{"formula": "amorphous InGaZnO4 of low density (5.53 g/cm³)", "case": "O atom (neighbours Ga at 1.83 Å (which has 4 O), In at 2.13 Å (5 O), In at 2.13 Å (5 O)), defect-free, quenched sample 4, 1 eV broadening, energy scale calibrated to ZnO's measured peak", "xc": "LAK with a full core hole on r²SCAN geometries", "remark": "not checked against measurements; a learned potential made the glass", "peak absorption cross section at the oxygen K edge (1st peak out of 3) [Mb]": 1.04, "σ_peak (O K-edge, 2nd of 3 peaks) [Mb]": 0.89, "O K-edge XANES intensity at the top of peak 3 of 3 (as a cross section) [Mb]": 0.38}